Calculated properties

TASK run on Hg₂Zn₄S₅Se (P3m1, #156), neutral mercury-site vacancy (site 2 of 2), simulation box of 36 atoms (remark: doubtful: the moment doesn't fit the electron count, so bands are partly filled on this k-mesh) finished: net spin moment of the cell = 0.818 μB, largest spin moment on one atom = 0.100 μB